First-principles data

compound  space group  case  functional  remark  result
thortveitite-type indium pyrosilicate  -  at 3 GPa  MGGAC  -  calculated lowest direct bandgap 4.189 eV
Sb<sub>2</sub>RuFeO<sub>6</sub>  Cm  -4.5% uniaxial strain along [100], other dimensions held  PBEsol  doubtful  strain energy 12.71 meV atom⁻¹; uniaxial stress (tension positive) -6.552 GPa
Pd<sub>5</sub>SnTe<sub>2</sub>  I4/mmm  -  rev-vdW-DF2  -  density of states within about 0.2 eV of the Fermi energy 0.365 states/eV per atom
TiReAs<sub>2</sub>  Pmc2<sub>1</sub>  -  BLYP  -  calculated VBM–CBM gap 0.00 eV
C8H14O6Te2  P-1  -  LDA  doubtful  hole eff. mass (directional harmonic avg.) 2.832 m_e
HgSc4P4Te  R3m  -  MACE-MPA-0 (machine-learned potential)  -  formation energy per atom -0.98 eV atom⁻¹
Al<sub>6</sub>N<sub>2</sub>P<sub>3</sub>As  P3m1  -  GAM  -  volume per atom 17.4 Å³ per atom
HfFe<sub>2</sub>O  Cmmm  spins parallel  PBEsol  -  volume per atom 12.5 Å³ per atom
Au2AgCu2Sn2  C2/m  on the lattice of Au2AgCu2Ga2  LDA  -  density of states within about 0.2 eV of the Fermi energy 0.254 states/eV per atom
PbSiTeO<sub>6</sub>  P-6c2  -  MACE-MPA-0 (machine-learned potential)  -  G<sub>Hill</sub> 47.52 GPa; modulus of elasticity (Hill average) 123.6 GPa; C<sub>11</sub> 235.9 GPa; C<sub>12</sub> 102.7 GPa; C<sub>13</sub> 43.89 GPa; C<sub>33</sub> 134.8 GPa
In2GaAlP4  R3m  +0.8% biaxial strain in the (0001) plane  r2SCAN  -  hole eff. mass (directional harmonic avg.) 0.245 m_e; strain energy 1.389 meV atom⁻¹; mean in-plane stress σ<sub>∥</sub> (positive = tensile) 1.272 GPa
C<sub>3</sub>H<sub>5</sub>AuClN  P2<sub>1</sub>/m  at 1 GPa  evGW0@r2SCAN  -  calculated VBM–CBM gap 5.70 eV